Simulation summary

r²SCAN run on Hf₃ZrNb₈ (space group R3m, no. 160) finished: total spin magnetization with SOC = 0.00 μB per formula unit
r²SCAN run on La₃Ir₇Zn₂ (space group R-3m, no. 166) finished: cell volume per atom = 18.2 Å³ per atom
r²SCAN run on Sr₂Rh₃CuSn₄ (space group P-4m2, no. 115), Mössbauer hyperfine parameters of 119Sn finished: average Mössbauer isomer shift (IS) referenced to CaSnO₃ or SnO₂ = 1.76 mm/s
r²SCAN run on K₂Li₂NpS₄ (space group C2/m, no. 12) finished: μ0M = 0.17 T
r²SCAN run on Ca₂Mg₂Pd₁₅ (space group R-3m, no. 166) finished: PDOS(EF) of calcium 3d orbitals per eV per atom of Ca = 0.13, PDOS(EF) of palladium 4d orbitals per eV per atom of Pd = 1.02
r²SCAN run on MgIn₂Al (space group I-4m2, no. 119) finished: resistivity × MFP, worst axis = 8.28 ×10⁻¹⁶ Ω m²
r²SCAN run on Gd3Mn2C6 (space group P63/m) finished: occupation n_2p per C atom = 3.2, occupied C 2p band centre relative to EF = -5.25 eV
r2SCAN+rVV10 shifted to the HSE06 gap run on Ge₃AsP₂ (space group C2/m, no. 12) finished: refractive index n at 589 nm for polarisation normal to (100) = 3.84, real part of the refractive index for E ∥ b at 589 nm = 3.99, refractive index for 589 nm light polarised parallel to the c-axis = 4.03